Calculated properties

Crystal	Space group	System	Theory	Absolute Seebeck coefficient S(T = 600 K) at doping level N = 1e+18 cm⁻³ [uV/K]	Absolute Seebeck coefficient S(T = 600 K) at doping level N = 1e+19 cm⁻³ [uV/K]	Absolute Seebeck coefficient S(T = 600 K) at doping level N = 1e+20 cm⁻³ [uV/K]	Absolute Seebeck coefficient S(T = 600 K) at doping level N = 1e+21 cm⁻³ [uV/K]
BaCaGe	Pnma	electrons	HSE06 + spin-orbit coupling	-460	-272	-116	-54